DFT results

At the DFT-r2SCAN level, double perovskite Ba2MgOsO6 shows a mean ε2 of the transitions between bands from 800 to 2500 nm of 0.2, a mean absorption of a small sphere in water from 700 to 1350 nm of 0.4 μm² per μm³ and a mean absorption of a small sphere in water from 400 to 700 nm of 5.2 μm² per μm³. According to DFT-r2SCAN, Mg2Ru2Ge in P4/mbm, no. 127 has a mean ε2 of the transitions between bands from 800 to 2500 nm of 16.7, a mean absorption of a small sphere in water from 700 to 1350 nm of 4.0 μm² per μm³ and a mean absorption of a small sphere in water from 400 to 700 nm of 18.1 μm² per μm³. At the DFT-r2SCAN level, UTc3C in Pm-3m shows a mean ε2 of the transitions between bands from 800 to 2500 nm of 48.2, a mean absorption of a small sphere in water from 700 to 1350 nm of 3.0 μm² per μm³ and a mean absorption of a small sphere in water from 400 to 700 nm of 8.8 μm² per μm³. At the DFT-r2SCAN level, Y2SbS in R-3m, no. 166 shows a mean ε2 of the transitions between bands from 800 to 2500 nm of 9.7, a mean absorption of a small sphere in water from 700 to 1350 nm of 14.1 μm² per μm³ and a mean absorption of a small sphere in water from 400 to 700 nm of 14.5 μm² per μm³. At the DFT-r2SCAN level, MgIrBi in F-43m shows a mean ε2 of the transitions between bands from 800 to 2500 nm of 20.7, a mean absorption of a small sphere in water from 700 to 1350 nm of 6.8 μm² per μm³ and a mean absorption of a small sphere in water from 400 to 700 nm of 22.3 μm² per μm³. At the DFT-r2SCAN level, ZnAl in P4/mmm, no. 123 shows a mean ε2 of the transitions between bands from 800 to 2500 nm of 14.5, a mean absorption of a small sphere in water from 700 to 1350 nm of 0.8 μm² per μm³ and a mean absorption of a small sphere in water from 400 to 700 nm of 5.2 μm² per μm³. According to DFT-r2SCAN, Ba2YIrO6 in Fm-3m has a mean ε2 of the transitions between bands from 800 to 2500 nm of 0.3, a mean absorption of a small sphere in water from 700 to 1350 nm of 1.1 μm² per μm³ and a mean absorption of a small sphere in water from 400 to 700 nm of 9.4 μm² per μm³. According to DFT-r2SCAN, ScGa3Al2 in P-3m1, no. 164 has a mean ε2 of the transitions between bands from 800 to 2500 nm of 79.8, a mean absorption of a small sphere in water from 700 to 1350 nm of 2.3 μm² per μm³ and a mean absorption of a small sphere in water from 400 to 700 nm of 7.0 μm² per μm³. At the DFT-r2SCAN level, Na8Pd3As in R3m, no. 160 shows a mean ε2 of the transitions between bands from 800 to 2500 nm of 24.6, a mean absorption of a small sphere in water from 700 to 1350 nm of 9.2 μm² per μm³ and a mean absorption of a small sphere in water from 400 to 700 nm of 52.2 μm² per μm³. According to DFT-r2SCAN, NiPdAs in P-62m has a mean ε2 of the transitions between bands from 800 to 2500 nm of 26.3, a mean absorption of a small sphere in water from 700 to 1350 nm of 6.1 μm² per μm³ and a mean absorption of a small sphere in water from 400 to 700 nm of 17.1 μm² per μm³. At the DFT-r2SCAN level, Pt2Al3Si in Pn-3m, no. 224 shows a mean ε2 of the transitions between bands from 800 to 2500 nm of 41.5, a mean absorption of a small sphere in water from 700 to 1350 nm of 2.3 μm² per μm³ and a mean absorption of a small sphere in water from 400 to 700 nm of 35.3 μm² per μm³. At the DFT-r2SCAN level, KBaBi2O6 in Fm-3m, no. 225 shows a mean ε2 of the transitions between bands from 800 to 2500 nm of 0.0, a mean absorption of a small sphere in water from 700 to 1350 nm of 36.2 μm² per μm³ and a mean absorption of a small sphere in water from 400 to 700 nm of 9.6 μm² per μm³. At the DFT-r2SCAN level, Pd8Pt11Zn5 in P4/mmm, no. 123 shows a mean ε2 of the transitions between bands from 800 to 2500 nm of 73.8, a mean absorption of a small sphere in water from 700 to 1350 nm of 2.8 μm² per μm³ and a mean absorption of a small sphere in water from 400 to 700 nm of 14.5 μm² per μm³. At the DFT-r2SCAN level, SrPdGe3 in I4mm, no. 107 shows a mean ε2 of the transitions between bands from 800 to 2500 nm of 29.9, a mean absorption of a small sphere in water from 700 to 1350 nm of 6.0 μm² per μm³ and a mean absorption of a small sphere in water from 400 to 700 nm of 14.4 μm² per μm³. According to DFT-r2SCAN, NaHf2S4 in P2/m, no. 10 has a mean ε2 of the transitions between bands from 800 to 2500 nm of 0.3, a mean absorption of a small sphere in water from 700 to 1350 nm of 17.0 μm² per μm³ and a mean absorption of a small sphere in water from 400 to 700 nm of 2.8 μm² per μm³. At the DFT-r2SCAN level, Rb2Bi2O5 in Pbam, no. 55 shows a mean ε2 of the transitions between bands from 800 to 2500 nm of 2.7, a mean absorption of a small sphere in water from 700 to 1350 nm of 20.9 μm² per μm³ and a mean absorption of a small sphere in water from 400 to 700 nm of 15.4 μm² per μm³.